Computed values

Formula	System	Functional	Remark	Result
Zn at the coincidence interface of Rh(111) with N-terminated WC-type TaN(0001)	one solute atom per 1.00 nm², matched at 16:13 surface cells, rotated by 13.9°, TaN strained by 1.5% and 1.5%	r²SCAN	not checked against measurements; an idealized interface, with no sites tried inside the TaN	segregation energy from a substitutional site in bulk Rh (negative if bound) (most stable site) -0.45 eV
Pt at the Σ5 (310)[001] symmetric tilt grain boundary in fcc Rh	substituting for Rh 2.3 Å from the boundary plane, one solute atom per 0.91 nm²	r²SCAN	this method missed its lab check	segregation energy from a substitutional site in bulk Rh (negative if bound) -0.02 eV